| crystal | symmetry | theory | result |
|---|---|---|---|
| F₇LuMn | P2₁/m, monoclinic | r2SCAN+U | electrons per atom (filled shells, Lu 5d) 0.9; band centre from the valence band top (filled shells, Lu 5d) -2.96 eV; electrons per atom (filled shells, Lu 4f) 14; band centre from the valence band top (filled shells, Lu 4f) -0.53 eV; electrons per atom (filled shells, Mn 3d) 4.5; band centre from the valence band top (filled shells, Mn 3d) -3.85 eV |
| BiGdO₃ | R3̄, rhombohedral | DFT-r2SCAN | electrons per atom (filled shells, Bi 6p) 1.4; band centre from the valence band top (filled shells, Bi 6p) -3.56 eV; electrons per atom (filled shells, O 2p) 4.9; band centre from the valence band top (filled shells, O 2p) -2.27 eV |
| Co2RhAl8 | Immm | DFT-r2SCAN | electrons per atom (filled shells, Co 3d) 8.1; band centre from the Fermi level (filled shells, Co 3d) -1.85 eV; electrons per atom (filled shells, Rh 4d) 8.5; band centre from the Fermi level (filled shells, Rh 4d) -3.47 eV; electrons per atom (filled shells, Al 3p) 2.2; band centre from the Fermi level (filled shells, Al 3p) -4.55 eV |
| AlAu₂GaLa | P4/nmm, tetragonal | DFT-r2SCAN | electrons per atom (filled shells, Ga 4s) 1.2; band centre from the Fermi level (filled shells, Ga 4s) -6.42 eV; electrons per atom (filled shells, Ga 4p) 2.2; band centre from the Fermi level (filled shells, Ga 4p) -3.09 eV; electrons per atom (filled shells, Al 3p) 2.3; band centre from the Fermi level (filled shells, Al 3p) -2.97 eV |